At the SevenNet-0 (machine-learned potential) level, BaCaNi in P21/m (uniaxial strain ε = +2% along [100]) (remark: doubtful: it relaxed to a cell whose proportions differ from the given one's by over 8%) shows a lowest zone-center optical phonon frequency (negative if imaginary) of -69.65 1/cm.

At the SevenNet-l3i5 (machine-learned potential) level, Ga2AlPAs2 in P3m1 (at a pressure of 4 GPa) shows a volume per atom of 21.4 Å^3/atom.

At the PET-OMAD-S (machine-learned potential) level, TaTi3Au2 in Amm2 shows a G_H of 39.07 GPa, a Young's modulus E in the Hill approximation of 107.6 GPa, a Poisson's ratio (Voigt–Reuss–Hill average) of 0.377, an aggregate compressional wave velocity V_P of 4.062 km/s, an aggregate shear-wave velocity V_S of 1.804 km/s and a θ_D from the mean sound velocity of 237.8 K.

At the N12 level, AgPbSeF in P4/nmm ((001) plane strained biaxially by -1%) (remark: without LO-TO splitting) shows an ω_max(Γ) of 246 1/cm.